crystal  space group  case  functional  remark  highest optical phonon frequency at Γ [cm-1]
Al2B6N5P3  #156  (0001) plane strained biaxially by -3%  DFT (r2SCAN)  without LO-TO splitting  1079
CaPdAg4  F-43m  -  MACE-MPA-0 (machine-learned potential)  without LO-TO splitting  219